formula	space group	theory	result
Hf<sub>7</sub>Ca<sub>2</sub>O<sub>16</sub>	R-3, rhombohedral	Boltzmann equation in r2SCAN	r2SCAN BTE coherent share of κ<sub>lat</sub> at 300 K 13.30 %; lattice thermal conductivity anisotropy ratio κ<sub>max</sub>/κ<sub>min</sub> at 300 K (BTE, r2SCAN) 1.01; lattice thermal conductivity along the least conductive direction at 300 K (r2SCAN) 4.74 W/(m·K); average phonon linewidth-to-frequency ratio at 300 K from the Boltzmann transport equation with r2SCAN 2.67 %; directionally averaged lattice thermal conductivity κ<sub>L</sub> at 300 K from the r2SCAN phonon BTE 4.75 W/(m·K)
CuY<sub>2</sub>Se	Cmcm, orthorhombic	Boltzmann equation in r2SCAN+rVV10	r2SCAN BTE coherent share of κ<sub>lat</sub> at 300 K 3.80 %; average phonon linewidth-to-frequency ratio at 300 K from the Boltzmann transport equation with r2SCAN 1.01 %
Y3InS6	Cmc21	Boltzmann equation in r2SCAN	r2SCAN BTE coherent share of κ<sub>lat</sub> at 300 K 8.44 %; lattice thermal conductivity anisotropy ratio κ<sub>max</sub>/κ<sub>min</sub> at 300 K (BTE, r2SCAN) 1.52; lattice thermal conductivity along the least conductive direction at 300 K (r2SCAN) 2.21 W/(m·K); average phonon linewidth-to-frequency ratio at 300 K from the Boltzmann transport equation with r2SCAN 1.68 %; directionally averaged lattice thermal conductivity κ<sub>L</sub> at 300 K from the r2SCAN phonon BTE 2.85 W/(m·K)
BiGa<sub>2</sub>P	I-42d, tetragonal	Boltzmann equation in r2SCAN+rVV10	r2SCAN BTE coherent share of κ<sub>lat</sub> at 300 K 0.62 %; lattice thermal conductivity anisotropy ratio κ<sub>max</sub>/κ<sub>min</sub> at 300 K (BTE, r2SCAN) 1.21; smallest principal value of the lattice thermal conductivity tensor at 300 K from the Boltzmann transport equation with r²SCAN 10.81 W/(m·K); average phonon linewidth-to-frequency ratio at 300 K from the Boltzmann transport equation with r2SCAN 0.45 %; average κ<sub>lat</sub> (r2SCAN+vdW, 300 K) 12.3 W/(m·K)
MgAg<sub>2</sub>GeSe<sub>4</sub>	I-4, tetragonal	Boltzmann equation in r2SCAN	r2SCAN BTE coherent share of κ<sub>lat</sub> at 300 K 24.82 %; lattice thermal conductivity anisotropy ratio κ<sub>max</sub>/κ<sub>min</sub> at 300 K (BTE, r2SCAN) 1.19; smallest principal value of the lattice thermal conductivity tensor at 300 K from the Boltzmann transport equation with r²SCAN 0.46 W/(m·K); average phonon linewidth-to-frequency ratio at 300 K from the Boltzmann transport equation with r2SCAN 6.02 %; directionally averaged lattice thermal conductivity κ<sub>L</sub> at 300 K from the r2SCAN phonon BTE 0.52 W/(m·K)
Bi<sub>6</sub>SeO<sub>12</sub>	R-3, rhombohedral	Boltzmann equation in r2SCAN	r2SCAN BTE coherent share of κ<sub>lat</sub> at 300 K 26.19 %; lattice thermal conductivity anisotropy ratio κ<sub>max</sub>/κ<sub>min</sub> at 300 K (BTE, r2SCAN) 1.69; smallest principal value of the lattice thermal conductivity tensor at 300 K from the Boltzmann transport equation with r²SCAN 1.37 W/(m·K); average phonon linewidth-to-frequency ratio at 300 K from the Boltzmann transport equation with r2SCAN 4.75 %; average κ<sub>L</sub> (r2SCAN, 300 K) 1.68 W/(m·K)
ordered Mg<sub>0.75</sub>Zn<sub>0.25</sub>O	Cm, monoclinic	Boltzmann equation in r2SCAN	r2SCAN BTE coherent share of κ<sub>lat</sub> at 300 K 1.00 %; lattice thermal conductivity anisotropy ratio κ<sub>max</sub>/κ<sub>min</sub> at 300 K (BTE, r2SCAN) 1.35; smallest principal value of the lattice thermal conductivity tensor at 300 K from the Boltzmann transport equation with r²SCAN 30.66 W/(m·K); average phonon linewidth-to-frequency ratio at 300 K from the Boltzmann transport equation with r2SCAN 0.70 %; directionally averaged lattice thermal conductivity κ<sub>L</sub> at 300 K from the r2SCAN phonon BTE 34.69 W/(m·K); average lattice thermal conductivity at 300 K for a grain size of 20 nm (r2SCAN) 10.7 W/(m·K)
chalcopyrite CuBS<sub>2</sub>	-	Boltzmann equation in r2SCAN	r2SCAN BTE coherent share of κ<sub>lat</sub> at 300 K 1.93 %; lattice thermal conductivity anisotropy ratio κ<sub>max</sub>/κ<sub>min</sub> at 300 K (BTE, r2SCAN) 1.16; lattice thermal conductivity along the least conductive direction at 300 K (r2SCAN) 10.99 W/(m·K); average phonon linewidth-to-frequency ratio at 300 K from the Boltzmann transport equation with r2SCAN 1.60 %; directionally averaged lattice thermal conductivity κ<sub>L</sub> at 300 K from the r2SCAN phonon BTE 11.60 W/(m·K)
MgB<sub>4</sub>	Pnma, orthorhombic	Boltzmann equation in r2SCAN	r2SCAN BTE coherent share of κ<sub>lat</sub> at 300 K 4.35 %; lattice thermal conductivity anisotropy ratio κ<sub>max</sub>/κ<sub>min</sub> at 300 K (BTE, r2SCAN) 1.68; smallest principal value of the lattice thermal conductivity tensor at 300 K from the Boltzmann transport equation with r²SCAN 10.03 W/(m·K); average frequency-normalised phonon broadening at 300 K at the r2SCAN level 1.1 %; average κ<sub>L</sub> (r2SCAN, 300 K) 12.98 W/(m·K)
Sc<sub>2</sub>S<sub>3</sub>	R-3, rhombohedral	Boltzmann equation in r2SCAN+rVV10	r2SCAN BTE coherent share of κ<sub>lat</sub> at 300 K 8.90 %; lattice thermal conductivity anisotropy ratio κ<sub>max</sub>/κ<sub>min</sub> at 300 K (BTE, r2SCAN) 1.11; smallest principal value of the lattice thermal conductivity tensor at 300 K from the Boltzmann transport equation with r²SCAN 5.00 W/(m·K); average phonon linewidth-to-frequency ratio at 300 K from the Boltzmann transport equation with r2SCAN 1.55 %; average κ<sub>lat</sub> (r2SCAN+vdW, 300 K) 5.36 W/(m·K)
MoTeSe	P-3m1, trigonal	Boltzmann equation in r2SCAN+D4	r2SCAN BTE coherent share of κ<sub>lat</sub> at 300 K 0.00 %; directionally averaged lattice thermal conductivity κ<sub>L</sub> at 300 K from the r2SCAN phonon BTE 21.75 W/(m·K); mean fractional phonon linewidth ⟨Γ/ω⟩ at T = 300 K from vdW-corrected r²SCAN 0.4 %; lowest directional κ<sub>L</sub> at 300 K (r2SCAN+vdW) 1.48 W/(m·K); lattice thermal conductivity anisotropy ratio κ<sub>max</sub>/κ<sub>min</sub> at 300 K (BTE, r2SCAN) 21.50
Fe<sub>2</sub>SiS<sub>4</sub>	Pnma, orthorhombic	Boltzmann equation in r2SCAN	r2SCAN BTE coherent share of κ<sub>lat</sub> at 300 K 9.82 %; average phonon linewidth-to-frequency ratio at 300 K from the Boltzmann transport equation with r2SCAN 2.30 %
InZnPSe	R3m, rhombohedral	Boltzmann equation in r2SCAN	r2SCAN BTE coherent share of κ<sub>lat</sub> at 300 K 0.48 %; lattice thermal conductivity anisotropy ratio κ<sub>max</sub>/κ<sub>min</sub> at 300 K (BTE, r2SCAN) 1.15; smallest principal value of the lattice thermal conductivity tensor at 300 K from the Boltzmann transport equation with r²SCAN 13.44 W/(m·K); average phonon linewidth-to-frequency ratio at 300 K from the Boltzmann transport equation with r2SCAN 0.77 %; directionally averaged lattice thermal conductivity κ<sub>L</sub> at 300 K from the r2SCAN phonon BTE 14.82 W/(m·K)
sulvanite NbCu<sub>3</sub>Se<sub>4</sub>	P-43m, cubic	Boltzmann equation in r2SCAN	r2SCAN BTE coherent share of κ<sub>lat</sub> at 300 K 1.22 %; lattice thermal conductivity anisotropy ratio κ<sub>max</sub>/κ<sub>min</sub> at 300 K (BTE, r2SCAN) 1.00; lattice thermal conductivity along the least conductive direction at 300 K (r2SCAN) 5.61 W/(m·K); average phonon linewidth-to-frequency ratio at 300 K from the Boltzmann transport equation with r2SCAN 1.63 %; directionally averaged lattice thermal conductivity κ<sub>L</sub> at 300 K from the r2SCAN phonon BTE 5.61 W/(m·K)
Ti<sub>2</sub>ZrN<sub>4</sub>	Cmcm, orthorhombic	Boltzmann equation in r2SCAN	r2SCAN BTE coherent share of κ<sub>lat</sub> at 300 K 9.40 %; average phonon linewidth-to-frequency ratio at 300 K from the Boltzmann transport equation with r2SCAN 3.44 %
YCu2ScTe4	P2/m	Boltzmann equation in r2SCAN	r2SCAN BTE coherent share of κ<sub>lat</sub> at 300 K 10.34 %; lattice thermal conductivity anisotropy ratio κ<sub>max</sub>/κ<sub>min</sub> at 300 K (BTE, r2SCAN) 1.75; smallest principal value of the lattice thermal conductivity tensor at 300 K from the Boltzmann transport equation with r²SCAN 1.33 W/(m·K); average phonon linewidth-to-frequency ratio at 300 K from the Boltzmann transport equation with r2SCAN 4.35 %; average κ<sub>L</sub> (r2SCAN, 300 K) 1.76 W/(m·K)